the gas-phase ligand exchange Nb(CH3)3Cl2 + Zn(C2H5)2 → Nb(C2H5)(CH3)3Cl + Zn(C2H5)Cl by ωB97X-D3(BJ) -> transition-state entropy at 298 K and 1 bar (relative to the separated reactants, singlet path) -213.3 J/(mol K), zero-point contribution to the transition-state enthalpy (relative to the separated reactants, singlet path) 7.1 kJ/mol
gas-phase silylation Ir(hfac)(CO)2 + SiH4 → Ir(SiH3)(CO)2 + Hhfac, Hhfac: hexafluoroacetylacetone (enol), hfac: hexafluoroacetylacetonate by ωB97X-D3(BJ) -> transition-state entropy at 298 K and 1 bar (relative to the separated reactants, singlet path, step 1 of 2) -141.7 J/(mol K), zero-point contribution to the transition-state enthalpy (relative to the separated reactants, singlet path, step 1 of 2) 3.8 kJ/mol
gas-phase ligand-exchange reaction SnCl2 + SiF4 → SnClF + SiClF3 by ωB97X-D3(BJ) -> transition-state entropy at 298 K and 1 bar (relative to the separated reactants, singlet path, step 1 of 2) -160.7 J/(mol K), zero-point contribution to the transition-state enthalpy (relative to the separated reactants, singlet path, step 1 of 2) 1.7 kJ/mol
gas-phase ligand exchange Ni(acac)2 + Al(CH3)3 → Ni(acac)(CH3) + Al(acac)(CH3)2, acac: acetylacetonate by ωB97X-D3(BJ) (remark: a ground state's spin is unsure) -> transition-state entropy at 298 K and 1 bar (relative to the separated reactants, triplet path, step 2 of 2) -226.6 J/(mol K), zero-point contribution to the transition-state enthalpy (relative to the separated reactants, triplet path, step 2 of 2) 9.6 kJ/mol
gas-phase reaction of IrCl3 with SiH2Cl2 giving the oxidative-addition product IrH(SiHCl2)Cl3 by ωB97X-D3(BJ) -> transition-state entropy at 298 K and 1 bar (relative to the separated reactants, triplet path, step 1 of 2) -175.9 J/(mol K), zero-point contribution to the transition-state enthalpy (relative to the separated reactants, triplet path, step 1 of 2) 2.3 kJ/mol